DFT results

We ran r²SCAN on Gd2Pd6In in P-3m1 and found that its net spin moment is 1.60 μB per atom.

We ran WC on BiCrF6 in R-3 (remark: doubtful: it relaxed to a cell whose proportions differ from the given one's by over 8%) and found that its net spin moment is 0.38 μB per atom.

When MnFe3Ni12 in P4/mmm is calculated with PBEsol, the net spin moment is 1.20 μB per atom.

We ran r²SCAN on Sc4Mn4PbSi3 in I4mm ((110)-layered antiferromagnetic order) and found that its net spin moment is 0.00 μB per atom.

We ran r²SCAN on Na2ZnMnCl6 in R3 and found that its net spin moment is 0.50 μB per atom.

We ran PBEsol on HfTa4Fe in C2/m and found that its net spin moment is 0.03 μB per atom.

We ran PBEsol on hexagonal Rb2MnF6 ((0001)-layered antiferromagnetic order) and found that its net spin moment is 0.00 μB per atom.

We ran PBEsol on CoFeBi2O8 in Cmmm (+1.5% biaxial strain in the (100) plane) and found that its net spin moment is 0.37 μB per atom.

We ran MGGAC on Rb2MoOCl5 in I4mm and found that its net spin moment is 0.11 μB per atom.

We ran MS-B86bl on alpha-Fe2O3 in R-3c (+3.38% shear, axes [11-20] and [0001]) and found that its net spin moment is 1.99 μB per atom. Experiment gives unstrained Fe2O3 (α (hematite), R-3c) a saturation moment per atom of 0.002 μB (in a saturating field, along perpendicular to [111], weak ferromagnetic moment of canted antiferromagnet).

We ran PBEsol+SOC on Mn3FeAl4 in P4/mmm and found that its net spin moment is 0.76 μB per atom.

When DyFe3B2 in P6/mmm (+4.5% shear, axes [11-20] and [0001]) is calculated with PBEsol (remark: doubtful: a reported test of magnetic order or of stability may not show what is said of it), the net spin moment is 1.21 μB per atom.